Simulation summary

Calculations on VSn4S10 in P-3m1 with r²SCAN+rVV10 yield a density of states within about 0.4 eV of the Fermi level of 0.192 states/eV per atom, a spin polarisation near the Fermi level of 87.36 % and a largest spin moment on one atom of 1.494 μB.

Calculations on C20H20F6O4PS12 in P-1 (at 1 GPa) with PBEsol+D3 yield a density of states within about 0.4 eV of the Fermi level of 0.066 states/eV per atom.

With vdW-DF2, we obtain for Pt2Co3Ni2Al7 in P2/m a density of states within about 0.4 eV of the Fermi level of 0.500 states/eV per atom, a spin polarisation near the Fermi level of -10.97 % and a largest spin moment on one atom of 0.721 μB.

With r2SCAN, we obtain for rhombohedral Pt₂PdNi₄ in R3m (ISPIN = 1) a density of states within about 0.4 eV of the Fermi level of 1.935 states/eV per atom.

With HISS, we obtain for tetragonal Mn₇Pd₉ in I4/mmm a density of states within about 0.4 eV of the Fermi level of 0.176 states/eV per atom, a spin polarisation near the Fermi level of 11.88 % and a largest spin moment on one atom of 4.623 μB.

With r2SCAN, we obtain for Fe3Co2Pt6Ni in Amm2 (at 1.5 GPa) a density of states within about 0.4 eV of the Fermi level of 0.686 states/eV per atom, a spin polarisation near the Fermi level of -54.34 % and a largest spin moment on one atom of 3.280 μB.

With WC, we obtain for Mo2Co3Si in P63/mmc (on the lattice of Mn2Co3Si) a density of states within about 0.4 eV of the Fermi level of 1.275 states/eV per atom.

With PBEsol, we obtain for orthorhombic V₁₅Fe in Cmmm (at a pressure of 4 GPa) a density of states within about 0.4 eV of the Fermi level of 1.387 states/eV per atom.